Relaxed structures from a DFT study of these cases:
- dimethylbis(methylcyclopentadienyl)hafnium adsorbed on a full inhibitor layer of butanethiol (bound by BuSH → C4H9S* + ½ H2; 6.1 per nm²) on bare Cu(111)
- the reaction Hf(MeCp)2Me2 → Hf(MeCp)2Me* + Me* (Hf(MeCp)2Me2 = dimethylbis(methylcyclopentadienyl)hafnium) at a full inhibitor layer of butanethiol (bound by BuSH → C4H9S* + ½ H2; 6.1 per nm²) on bare Cu(111)
- the reaction Hf(MeCp)2Me2 → C14H19Hf* + H* (by C-H scission; Hf(MeCp)2Me2 = dimethylbis(methylcyclopentadienyl)hafnium) at a full inhibitor layer of butanethiol (bound by BuSH → C4H9S* + ½ H2; 6.1 per nm²) on bare Cu(111)
- the reaction [C4H9S]* + Hf(MeCp)2Me2 → Me* + [C4H9S]Hf(MeCp)2Me (Hf(MeCp)2Me2 = dimethylbis(methylcyclopentadienyl)hafnium) at a full inhibitor layer of butanethiol (bound by BuSH → C4H9S* + ½ H2; 6.1 per nm²) on bare Cu(111)
- dimethylbis(methylcyclopentadienyl)hafnium adsorbed on a full inhibitor layer of butanethiol (bound by BuSH → C4H9S* + ½ H2; 6.1 per nm²), less one molecule per cell, on bare Cu(111)
- the reaction Hf(MeCp)2Me2 → C14H19Hf* + H* (by C-H scission; Hf(MeCp)2Me2 = dimethylbis(methylcyclopentadienyl)hafnium) at a full inhibitor layer of butanethiol (bound by BuSH → C4H9S* + ½ H2; 6.1 per nm²), less one molecule per cell, on bare Cu(111)
- the reaction Hf(MeCp)2Me2 → Hf(MeCp)2Me* + Me* (Hf(MeCp)2Me2 = dimethylbis(methylcyclopentadienyl)hafnium) at a full inhibitor layer of butanethiol (bound by BuSH → C4H9S* + ½ H2; 6.1 per nm²), less one molecule per cell, on bare Cu(111)
- the reaction [C4H9S]* + Hf(MeCp)2Me2 → Me* + [C4H9S]Hf(MeCp)2Me (Hf(MeCp)2Me2 = dimethylbis(methylcyclopentadienyl)hafnium) at a full inhibitor layer of butanethiol (bound by BuSH → C4H9S* + ½ H2; 6.1 per nm²), less one molecule per cell, on bare Cu(111)

They can include metastable forms and reference structures, such as a clean host or a free molecule. Learned potentials proposed many of the starting structures, and made any amorphous part.

A slab (C46Cu108H92HfS8, net moment 1 μB), relaxed in r2SCAN+rVV10 with the first 54 atoms held:
255
Lattice="13.0813 0 0 -6.5407 11.3288 0 0 0 32.5" pbc="T T F"
Cu 2.907 0 6
Cu 7.267 0 6
Cu 11.628 0 6
Cu 0.727 1.259 6
Cu 5.087 1.259 6
Cu 9.448 1.259 6
Cu -1.454 2.518 6
Cu 2.907 2.518 6
Cu 7.267 2.518 6
Cu 0.727 3.776 6
Cu 5.087 3.776 6
Cu 9.448 3.776 6
Cu -1.454 5.035 6
Cu 2.907 5.035 6
Cu 7.267 5.035 6
Cu -3.634 6.294 6
Cu 0.727 6.294 6
Cu 5.087 6.294 6
Cu -1.454 7.553 6
Cu 2.907 7.553 6
Cu 7.267 7.553 6
Cu -3.634 8.811 6
Cu 0.727 8.811 6
Cu 5.087 8.811 6
Cu -5.814 10.07 6
Cu -1.453 10.07 6
Cu 2.907 10.07 6
Cu 1.454 0 8.056
Cu 5.814 0 8.056
Cu 10.174 0 8.056
Cu -0.727 1.259 8.056
Cu 3.634 1.259 8.056
Cu 7.994 1.259 8.056
Cu 1.454 2.518 8.056
Cu 5.814 2.518 8.056
Cu 10.174 2.518 8.056
Cu -0.727 3.776 8.056
Cu 3.634 3.776 8.056
Cu 7.994 3.776 8.056
Cu -2.907 5.035 8.056
Cu 1.454 5.035 8.056
Cu 5.814 5.035 8.056
Cu -0.727 6.294 8.056
Cu 3.634 6.294 8.056
Cu 7.994 6.294 8.056
Cu -2.907 7.553 8.056
Cu 1.454 7.553 8.056
Cu 5.814 7.553 8.056
Cu -5.087 8.811 8.056
Cu -0.727 8.811 8.056
Cu 3.634 8.811 8.056
Cu -2.907 10.07 8.056
Cu 1.454 10.07 8.056
Cu 5.814 10.07 8.056
Cu 2.164 1.237 10.109
Cu 6.56 1.25 10.091
Cu 10.879 1.289 10.121
Cu -0.023 2.525 10.075
Cu 4.363 2.516 10.078
Cu 8.724 2.538 10.127
Cu 2.181 3.746 10.094
Cu 6.546 3.746 10.103
Cu 10.9 3.775 10.114
Cu -0.033 5.024 10.083
Cu 4.352 5.025 10.128
Cu 8.697 5.031 10.125
Cu -2.197 6.27 10.088
Cu 2.188 6.277 10.114
Cu 6.529 6.294 10.09
Cu -0.018 7.52 10.097
Cu 4.359 7.54 10.108
Cu 8.716 7.54 10.102
Cu 2.166 8.802 10.141
Cu 6.523 8.81 10.13
Cu -0.003 10.045 10.08
Cu -4.349 10.065 10.119
Cu 4.352 10.072 10.076
Cu -6.525 11.32 10.1
Cu -2.19 11.285 10.106
Cu 2.189 11.321 10.104
Cu -2.177 8.758 10.174
Cu 5.128 1.235 12.046
Cu 11.62 0.024 12.058
Cu 0.691 1.31 12.133
Cu 2.978 2.494 12.117
Cu 5.117 3.704 12.143
Cu 0.748 3.798 12.051
Cu 7.233 5.023 12.148
Cu 0.763 6.221 12.078
Cu 7.242 7.516 12.123
Cu 0.696 8.738 12.149
Cu 0.708 11.254 12.089
Cu 2.918 0.022 12.21
Cu 9.475 1.284 12.179
Cu 7.294 2.524 12.209
Cu 11.592 2.574 12.199
Cu 9.461 3.823 12.18
Cu 2.895 4.959 12.194
Cu 5.075 6.34 12.153
Cu 9.373 6.309 12.167
Cu -1.45 7.284 12.213
Cu 2.884 7.453 12.17
Cu -3.622 8.809 12.161
Cu 5.075 8.853 12.158
Cu -1.467 10.102 12.163
Cu 2.908 10.133 12.156
Cu -5.828 10.156 12.164
S -2.027 5.218 13.273
S 5.546 5.059 13.941
S 3.533 8.749 13.9
S -0.811 8.798 13.895
S 7.961 8.845 13.898
S 8.076 1.256 13.96
S -0.229 2.188 14.059
S 2.985 1.344 14.159
Cu 1.993 3.44 14.197
H 1.369 5.989 14.563
H 11.671 0.193 14.665
H 5.129 0.44 14.747
H 5.177 2.212 14.719
H 0.339 0.002 14.897
C 4.594 1.347 15.047
H 7.684 4.592 14.987
C 1.934 5.186 15.048
C -1.489 5.326 15.032
C 12.572 0.669 15.07
H -0.809 4.476 15.133
H -0.888 6.238 15.064
H 7.263 6.304 15.089
H 9.801 2.455 15.162
C 6.873 5.288 15.206
H 2.953 5.547 15.215
H 5.215 7.61 15.181
H 1.003 8.118 15.32
H 0.806 9.875 15.312
H -3.58 10.093 15.253
H -3.293 8.351 15.379
C 4.64 8.52 15.366
C 0.271 8.925 15.392
C -4.064 9.124 15.395
H 5.332 9.365 15.372
C 8.855 2 15.467
H 8.175 2.79 15.795
H 1.449 4.977 16.014
H 9.897 4.477 16.066
C -2.493 5.318 16.166
H -3.104 6.23 16.155
H 9.877 0.317 16.33
C 12.406 1.01 16.535
C 4.363 1.372 16.547
H 8.16 0.341 16.642
C 9.044 0.98 16.576
H 11.606 1.748 16.639
H 5.818 4.061 16.62
C 6.264 5.062 16.579
H 3.215 7.529 16.629
H -1.177 7.923 16.618
C 3.83 8.438 16.647
H 0.902 2.452 16.749
H 5.431 5.761 16.719
H 7.6 8.149 16.679
C -0.551 8.821 16.663
C -4.898 9.076 16.661
H 3.131 9.28 16.696
H -1.246 9.666 16.731
H -5.629 9.892 16.653
H 3.678 0.561 16.822
H 3.863 2.306 16.827
H 6.163 0.298 16.958
H 12.059 0.104 17.054
H 1.384 0.815 17.132
H 6.345 2.031 17.067
C 0.563 1.533 17.242
C 5.668 1.206 17.314
H -1.169 4.253 17.474
H 8.1 4.514 17.531
C -1.713 5.206 17.481
H -0.937 5.981 17.491
H 7.744 6.218 17.624
C 7.286 5.225 17.694
H 10.086 2.386 17.841
H 5.46 7.646 17.816
H 1.023 7.913 17.811
C 9.27 1.66 17.925
H 3.378 5.25 17.931
H -3.305 8.354 17.913
C 4.715 8.446 17.89
C 0.333 8.759 17.906
C -4.042 9.165 17.92
H 5.29 9.38 17.915
H 0.963 9.656 17.945
H -3.46 10.094 17.9
H 2.332 3.844 18.038
H 8.377 2.244 18.179
C 3.069 4.429 18.589
C 0.271 1.788 18.713
C -2.551 5.312 18.748
H 10.465 0.087 18.818
C 5.476 1.119 18.819
H -0.555 2.494 18.841
H 3.946 3.805 18.759
H 9.842 4.472 18.849
H -3.146 6.229 18.757
C 9.574 0.677 19.046
H 4.828 0.278 19.079
C 6.703 5.026 19.085
H -0.016 0.865 19.227
H 5.005 2.023 19.214
H 1.136 2.202 19.24
H 6.308 4.012 19.201
H 3.359 7.357 19.191
H -1.052 7.711 19.205
C 3.919 8.293 19.179
C -0.46 8.63 19.199
C -4.866 9.107 19.2
H -5.586 9.929 19.238
H 2.204 11.308 19.188
H 6.424 0.979 19.345
H 5.882 5.724 19.271
H 7.649 8.173 19.262
H 3.199 9.105 19.293
H -1.15 9.466 19.326
H 0.361 5.21 19.383
H -1.919 5.321 19.64
C 2.511 4.955 19.869
H 7.459 5.179 19.859
H 9.747 1.19 19.994
C 1.17 5.361 20.085
H 4.571 8.298 20.056
H 0.202 8.6 20.066
H -4.232 9.176 20.087
H 3.035 1.124 20.308
C 3.237 5.302 21.043
H -1.165 3.77 21.224
H 4.296 5.149 21.188
C 2.885 1.471 21.318
C 1.063 5.936 21.367
H 4.681 2.734 21.708
Hf 1.671 3.55 21.748
H 0.153 6.297 21.824
H 0.97 0.488 21.906
H -0.898 2.204 21.994
C -0.55 3.24 21.958
C 2.344 5.895 21.978
C 3.76 2.301 22.066
C 1.815 1.103 22.179
H -0.802 3.684 22.936
H 2.604 6.295 22.946
C 2.008 1.711 23.437
C 3.204 2.475 23.361
H 3.635 3.044 24.172
H 0.084 1.4 24.331
C 1.118 1.578 24.628
H 1.145 2.476 25.247
H 1.434 0.737 25.251

A slab (C32Cu108H72S8), relaxed in r2SCAN+rVV10 with the first 54 atoms held:
220
Lattice="13.0813 0 0 -6.5407 11.3288 0 0 0 27.5" pbc="T T F"
Cu 2.907 0 6
Cu 7.267 0 6
Cu 11.628 0 6
Cu 0.727 1.259 6
Cu 5.087 1.259 6
Cu 9.448 1.259 6
Cu -1.454 2.518 6
Cu 2.907 2.518 6
Cu 7.267 2.518 6
Cu 0.727 3.776 6
Cu 5.087 3.776 6
Cu 9.448 3.776 6
Cu -1.454 5.035 6
Cu 2.907 5.035 6
Cu 7.267 5.035 6
Cu -3.634 6.294 6
Cu 0.727 6.294 6
Cu 5.087 6.294 6
Cu -1.454 7.553 6
Cu 2.907 7.553 6
Cu 7.267 7.553 6
Cu -3.634 8.811 6
Cu 0.727 8.811 6
Cu 5.087 8.811 6
Cu -5.814 10.07 6
Cu -1.453 10.07 6
Cu 2.907 10.07 6
Cu 1.454 0 8.055
Cu 5.814 0 8.055
Cu 10.174 0 8.055
Cu -0.727 1.259 8.055
Cu 3.634 1.259 8.055
Cu 7.994 1.259 8.055
Cu 1.454 2.518 8.055
Cu 5.814 2.518 8.055
Cu 10.174 2.518 8.055
Cu -0.727 3.776 8.055
Cu 3.634 3.776 8.055
Cu 7.994 3.776 8.055
Cu -2.907 5.035 8.055
Cu 1.454 5.035 8.055
Cu 5.814 5.035 8.055
Cu -0.727 6.294 8.055
Cu 3.634 6.294 8.055
Cu 7.994 6.294 8.055
Cu -2.907 7.553 8.055
Cu 1.454 7.553 8.055
Cu 5.814 7.553 8.055
Cu -5.087 8.811 8.055
Cu -0.727 8.811 8.055
Cu 3.634 8.811 8.055
Cu -2.907 10.07 8.055
Cu 1.454 10.07 8.055
Cu 5.814 10.07 8.055
Cu 2.179 1.245 10.132
Cu 6.535 1.246 10.13
Cu 10.89 1.245 10.126
Cu -0.007 2.503 10.073
Cu 4.363 2.525 10.113
Cu 8.723 2.527 10.107
Cu 6.523 3.746 10.107
Cu 2.183 3.75 10.088
Cu 10.892 3.756 10.131
Cu -0.039 5.023 10.097
Cu 4.358 5.024 10.103
Cu 8.711 5.015 10.087
Cu -2.176 6.29 10.109
Cu 2.18 6.298 10.086
Cu 6.517 6.301 10.097
Cu -0.009 7.544 10.078
Cu 4.356 7.523 10.112
Cu 8.718 7.536 10.083
Cu -2.19 8.8 10.141
Cu 2.167 8.803 10.139
Cu 6.529 8.81 10.138
Cu -4.359 10.058 10.109
Cu 0.004 10.065 10.103
Cu 4.357 10.058 10.087
Cu -2.174 11.311 10.095
Cu 2.186 11.315 10.097
Cu 6.552 11.304 10.102
Cu 0.744 1.274 12.136
Cu 5.097 1.276 12.137
Cu 9.455 1.283 12.14
Cu -1.432 2.552 12.141
Cu 0.738 3.796 12.083
Cu 2.87 5.035 12.092
Cu 7.273 5.043 12.07
Cu 0.741 6.261 12.091
Cu 9.453 6.272 12.101
Cu 7.271 7.484 12.131
Cu 5.088 8.767 12.149
Cu 2.903 10.112 12.145
Cu 5.086 11.245 12.112
Cu -3.624 11.259 12.132
Cu 0.733 11.266 12.139
Cu 2.884 2.607 12.168
Cu 7.267 2.592 12.157
Cu 5.1 3.784 12.212
Cu 9.42 3.814 12.215
Cu -1.405 5.044 12.21
Cu 5.084 6.281 12.21
Cu -1.437 7.474 12.166
Cu 2.877 7.466 12.168
Cu -3.615 8.759 12.168
Cu 0.718 8.767 12.159
Cu -5.808 10.096 12.184
Cu -1.441 10.112 12.152
S 7.914 1.242 13.883
S 12.314 1.209 13.867
S 3.569 1.27 13.865
S -0.837 8.82 13.929
S -5.071 8.853 13.947
S 3.574 8.857 13.897
S -2.467 4.385 14.077
S 5.005 5.022 14.116
H 7.25 5.845 14.452
C 6.605 5.177 15.031
H 9.31 6.258 14.974
H 0.93 2.359 15.132
H 7.079 4.19 15.063
H 9.736 2.037 15.232
H 5.377 2.174 15.167
H 5.506 8.368 15.245
H 0.937 9.805 15.221
H 5.122 10.094 15.246
H -3.591 10.278 15.201
H 9.599 0.266 15.287
C 9.039 1.203 15.35
C 4.667 1.364 15.348
C 0.335 1.464 15.33
C -2.899 5.69 15.308
H -2.045 6.372 15.346
H 0.996 8.038 15.292
C 4.696 9.091 15.349
H 5.218 0.419 15.373
H 1.01 0.606 15.357
C 0.334 8.904 15.363
C -4.034 9.302 15.417
H -3.228 8.568 15.462
H 5.689 6.598 16.346
C 6.366 5.741 16.422
H -1.132 2.478 16.51
H 3 0.899 16.619
C 8.228 1.31 16.626
C -0.496 1.59 16.591
C 3.848 1.59 16.604
H 7.636 2.233 16.598
H 3.415 2.597 16.574
H 9.025 4.409 16.584
C 9.94 5.01 16.647
C 3.92 8.92 16.642
H 3.072 9.614 16.648
H -5.659 10.052 16.616
H 7.503 0.489 16.676
H 11.906 0.734 16.667
H 3.489 7.912 16.674
H -1.087 8.042 16.719
C -0.443 8.928 16.666
C -4.865 9.299 16.684
H -1.118 9.792 16.673
H -2.327 4.301 16.836
H 7.315 6.13 16.809
H 7.704 8.334 16.775
H 4.93 4.248 16.974
C 5.806 4.736 17.414
H 6.554 3.95 17.572
H 9.128 6.767 17.595
C 0.366 1.673 17.846
H 5.561 2.047 17.822
H 9.802 2.148 17.825
H 1.053 2.523 17.763
C -3.233 5.976 17.822
H 1.105 9.854 17.839
H 5.263 10.138 17.804
H 5.054 0.38 17.908
H 9.727 0.401 17.872
H 0.999 0.78 17.903
C 9.106 1.304 17.872
C 4.676 1.409 17.872
H 1.135 8.106 17.875
H 5.598 8.425 17.897
H -3.184 8.837 17.946
C 0.462 8.969 17.893
C 4.782 9.155 17.879
C -4.02 9.543 17.932
H -3.568 10.537 17.879
H -2.266 6.475 17.95
H 4.616 6.084 18.615
C 5.433 5.371 18.745
H 8.469 4.804 19.011
C 3.894 1.718 19.141
C -0.459 1.795 19.119
H -1.074 2.699 19.101
H 3.506 2.74 19.119
C 9.451 5.274 19.113
H 7.607 0.53 19.241
H 11.947 0.943 19.235
C 8.297 1.375 19.161
H 7.699 2.289 19.198
H 6.279 5.917 19.173
C -0.322 8.987 19.199
C 3.992 9.072 19.178
C -4.823 9.407 19.219
H 3.216 9.841 19.221
H -5.656 10.115 19.246
H 3.039 1.047 19.258
H -0.947 8.095 19.295
H 3.495 8.104 19.277
H 7.834 8.402 19.308
H -0.983 9.856 19.253
H 10.164 4.485 19.368
H 5.115 4.626 19.477
H 8.945 1.366 20.04
H 4.521 1.616 20.03
H 0.177 1.842 20.006
H 9.404 5.968 19.954
H 4.641 9.203 20.047
H 0.345 9.02 20.064
H -4.201 9.587 20.099

A slab (C46Cu108H92HfS8), relaxed in r2SCAN+rVV10 with the first 54 atoms held:
255
Lattice="13.0813 0 0 -6.5407 11.3288 0 0 0 32.5" pbc="T T F"
Cu 2.907 0 6
Cu 7.267 0 6
Cu 11.628 0 6
Cu 0.727 1.259 6
Cu 5.087 1.259 6
Cu 9.448 1.259 6
Cu -1.454 2.518 6
Cu 2.907 2.518 6
Cu 7.267 2.518 6
Cu 0.727 3.776 6
Cu 5.087 3.776 6
Cu 9.448 3.776 6
Cu -1.454 5.035 6
Cu 2.907 5.035 6
Cu 7.267 5.035 6
Cu -3.634 6.294 6
Cu 0.727 6.294 6
Cu 5.087 6.294 6
Cu -1.454 7.553 6
Cu 2.907 7.553 6
Cu 7.267 7.553 6
Cu -3.634 8.811 6
Cu 0.727 8.811 6
Cu 5.087 8.811 6
Cu -5.814 10.07 6
Cu -1.453 10.07 6
Cu 2.907 10.07 6
Cu 1.454 0 8.056
Cu 5.814 0 8.056
Cu 10.174 0 8.056
Cu -0.727 1.259 8.056
Cu 3.634 1.259 8.056
Cu 7.994 1.259 8.056
Cu 1.454 2.518 8.056
Cu 5.814 2.518 8.056
Cu 10.174 2.518 8.056
Cu -0.727 3.776 8.056
Cu 3.634 3.776 8.056
Cu 7.994 3.776 8.056
Cu -2.907 5.035 8.056
Cu 1.454 5.035 8.056
Cu 5.814 5.035 8.056
Cu -0.727 6.294 8.056
Cu 3.634 6.294 8.056
Cu 7.994 6.294 8.056
Cu -2.907 7.553 8.056
Cu 1.454 7.553 8.056
Cu 5.814 7.553 8.056
Cu -5.087 8.811 8.056
Cu -0.727 8.811 8.056
Cu 3.634 8.811 8.056
Cu -2.907 10.07 8.056
Cu 1.454 10.07 8.056
Cu 5.814 10.07 8.056
Cu 2.169 1.247 10.132
Cu 6.523 1.239 10.132
Cu 10.893 1.252 10.133
Cu -0.001 2.524 10.1
Cu 4.362 2.524 10.104
Cu 8.708 2.51 10.082
Cu 2.184 3.752 10.083
Cu 6.527 3.75 10.103
Cu 10.89 3.765 10.121
Cu -0.03 5.028 10.089
Cu 4.34 5.026 10.12
Cu 8.705 5.031 10.088
Cu -2.189 6.294 10.112
Cu 2.188 6.304 10.082
Cu 6.523 6.301 10.091
Cu 0.002 7.527 10.099
Cu 4.365 7.53 10.104
Cu 8.727 7.526 10.106
Cu -2.188 8.801 10.136
Cu 2.173 8.806 10.132
Cu 6.533 8.812 10.132
Cu -4.361 10.061 10.105
Cu 0.002 10.062 10.102
Cu 4.365 10.073 10.092
Cu -6.531 11.31 10.112
Cu -2.179 11.306 10.099
Cu 2.181 11.314 10.095
Cu 5.078 1.263 12.145
Cu 9.454 1.282 12.141
Cu 2.899 2.587 12.146
Cu 0.746 3.804 12.136
Cu 9.366 3.75 12.11
Cu 2.879 5.038 12.141
Cu 7.247 5.039 12.084
Cu 0.76 6.272 12.141
Cu -1.425 7.493 12.149
Cu 7.264 7.493 12.128
Cu 5.094 8.796 12.14
Cu 2.92 10.133 12.134
Cu -3.627 11.262 12.135
Cu 0.732 11.267 12.145
Cu 5.1 11.281 12.147
Cu 0.731 1.29 12.154
Cu -1.452 2.599 12.157
Cu 7.232 2.567 12.152
Cu 5.092 3.775 12.192
Cu -1.391 5.058 12.163
Cu 5.103 6.3 12.19
Cu 9.441 6.268 12.189
Cu 2.912 7.49 12.153
Cu -3.605 8.767 12.155
Cu 0.745 8.772 12.153
Cu -5.805 10.102 12.185
Cu -1.44 10.107 12.162
H 1.456 5.037 13.127
S 3.512 1.288 13.883
S 7.934 1.258 13.891
S 12.291 1.282 13.9
S -2.811 4.935 13.897
S -5.037 8.848 13.931
S -0.745 8.832 13.929
S 3.537 8.834 13.884
S 4.973 5.047 14.065
H 7.05 4.223 15.023
H 7.015 5.997 14.963
H 5.353 2.272 15.082
H 5.398 7.977 15.146
H 9.765 2.08 15.222
C 6.428 5.105 15.207
H 5.311 9.746 15.218
H 0.977 9.908 15.221
H -3.697 10.371 15.225
H 9.624 0.314 15.313
H 0.992 0.511 15.314
H 5.253 0.521 15.336
C 4.674 1.448 15.313
H 0.897 2.278 15.309
H -2.019 6.686 15.32
C 4.727 8.825 15.298
C 9.064 1.253 15.357
C 0.311 1.361 15.393
H 1.052 8.146 15.38
H -3.101 8.715 15.352
C 0.382 9.008 15.396
C -3.998 9.332 15.387
C -2.791 5.924 15.453
H 9.318 6.417 15.536
H -1.572 4.497 16.495
H 11.911 0.429 16.631
C 8.249 1.387 16.629
C 3.908 1.68 16.601
H 7.703 2.337 16.605
H 3.421 2.662 16.569
C -2.523 5.021 16.642
C 5.912 5.148 16.636
H 3.414 7.786 16.638
C 3.972 8.73 16.609
H -1.109 9.941 16.628
H 7.484 0.603 16.659
H 3.102 0.943 16.688
C -0.519 1.311 16.661
H -1.187 2.179 16.695
H 9.78 4.249 16.68
H 7.911 8.114 16.705
C -4.774 9.137 16.673
C -0.426 9.085 16.676
H 3.226 9.531 16.664
H -5.65 9.795 16.679
H 5.276 4.275 16.819
H 5.259 6.021 16.756
H -1.062 8.197 16.755
H 7.674 4.318 17.548
H 7.67 6.064 17.459
H 5.625 2.311 17.74
C 7.032 5.198 17.667
H 5.664 8.035 17.747
H 1.051 0.435 17.839
H 5.303 0.597 17.823
C 4.815 1.579 17.824
H 9.878 2.094 17.843
C 4.902 8.819 17.814
H 5.45 9.767 17.774
H 1.088 10.072 17.849
H 9.651 0.362 17.9
C 0.34 1.263 17.923
C 9.109 1.316 17.886
H -3.04 8.739 17.875
C 0.442 9.19 17.927
C -3.921 9.385 17.913
H -3.536 10.411 17.896
H 0.945 2.174 17.998
C -2.501 5.789 17.961
H -1.595 6.404 18.009
H -3.346 6.484 17.991
H 1.115 8.328 17.979
H 1.83 6.094 18.596
H 0.45 4.863 18.743
H 11.955 0.194 19.121
C 4.068 1.789 19.132
C 1.387 5.255 19.116
C 6.515 5.27 19.096
C 4.156 8.708 19.133
C -0.493 1.083 19.187
C 8.298 1.467 19.167
H 7.772 2.426 19.189
H 3.597 2.774 19.162
H -1.711 4.188 19.191
H 9.608 4.264 19.155
C -2.564 4.872 19.172
H 5.925 6.178 19.248
H 3.601 7.769 19.19
C -4.683 9.135 19.207
C -0.388 9.27 19.204
H -1.091 10.107 19.167
H 7.544 0.68 19.253
H 3.276 1.045 19.261
H 5.867 4.419 19.325
H 8.034 8.104 19.253
H -0.971 8.356 19.345
H 3.426 9.514 19.253
H -5.553 9.792 19.289
H 11.926 1.937 19.354
H 7.331 5.279 19.822
H 4.737 1.716 19.992
H 4.834 8.745 19.989
H 0.144 0.969 20.067
H 8.937 1.415 20.051
H -2.559 5.441 20.102
H -4.051 9.307 20.081
H 0.245 9.396 20.083
C 2.029 4.668 20.2
H 3.894 5.887 20.462
H 0.631 3.036 20.824
C 3.278 5.072 20.807
H 1.676 7.736 20.758
C 1.547 3.574 21.007
H -1.218 4.349 21.567
H -1.102 7.026 21.784
C 1.944 7.61 21.811
C 3.57 4.206 21.872
H 3.016 7.823 21.895
C 2.497 3.288 22.01
C -0.881 4.903 22.429
H 1.411 8.38 22.376
H 4.442 4.248 22.506
Hf 1.534 5.531 22.565
C -0.842 6.311 22.552
H 2.424 2.51 22.754
H -0.211 2.263 23.075
C -0.406 4.329 23.638
C -0.344 6.617 23.838
C -0.357 2.873 23.968
H 3.882 6.037 24.029
H -0.151 7.605 24.225
H -1.294 2.551 24.431
C 2.872 5.759 24.352
C -0.08 5.4 24.504
H 0.447 2.647 24.671
H 2.973 4.855 24.964
H 2.515 6.554 25.015
H 0.324 5.298 25.5
